With r2SCAN+rVV10, we obtain for the band of the bend of OH bonded to Hf and Si (mixed with the Si-O stretch of OH bonded to Si; motion of the slab's own bonds; one mode per cell) at the reacting site after the step O-H* + Hf(OMe)4 → O-Hf(OMe)3* + MeOH on α-cristobalite SiO2(101) with a single-silanol density of 4.9 nm⁻² (simulation cell of 1.6 nm²) (remark: the product may have lower forms) a participation of the named motion in the band of 52 %.
Calculations on the band of the wag of BH2 bonded to Ge and Si (mixed with the bend of SiH bonded to B and two Si; the higher in wavenumber of 2 such; one mode per cell) at the reacting site after the step BH3(g) → BH2* + H* (at the two atoms of one dimer (bare Si and bare Ge)) on otherwise H-passivated Si(001)-(2×1) surface (simulation cell of 2.4 nm²) with r2SCAN+rVV10 (remark: the product may have lower forms) yield a participation of the named motion in the band of 72 %.
Calculations on the band of the rock of NH2 bonded to Si (one mode per cell) at the reacting site before the step N-HfCl3* + NH3 → N-HfCl2(NH2)* + HCl (earlier: HfCl4 binds at N-H and loses Cl as HCl) on β-Si3N4(0001) with 6.0 NH2 and 6.0 NH per nm² (1.5 nm² cell) with r2SCAN+rVV10 (remark: less sure, as it couples to atoms that were held) yield a participation of the named motion in the band of 63 %.